Computed values

hybrid DFT (HSE06) run on cubic In2O3, indium vacancy, charge +2, spin 3/2, on the In site with 6 O at a mean 2.19 Å, about C2 symmetry, nucleus: In with 6 O at 2.10 to 2.27 Å, 2.27 Å from the atom with the most spin, mean of 2 alike (remark: a lower, rearranged state exists; the state is in doubt; the ground state is unsure) finished: indium-115 quadrupole coupling constant eQV_zz/h = 125 MHz, asymmetry parameter of the electric-field-gradient (EFG) tensor = 0.71, spin-up minus spin-down electron count in the atom's Voronoi cell = -0.004 electrons, integrated s spin density inside the atomic PAW sphere = -0.004 electrons, p-projected spin magnetization within the atom's PAW sphere = -0.004 electrons, atomic d spin population ρ_d (PAW sphere) = 0.001 electrons
PBEsol on HSE06 geometries run on InGaZnO4 (P2/m), Pt on Ga's site, Ga and Zn ordered in rows, charge 0, spin 1/2, about Cs symmetry, nucleus: In with 6 O at 2.14 to 2.23 Å, 3.64 Å from the atom with the most spin, mean of 2 alike finished: indium-115 quadrupole coupling constant eQV_zz/h = 157 MHz, spin-up minus spin-down electron count in the atom's Voronoi cell = 0.000 electrons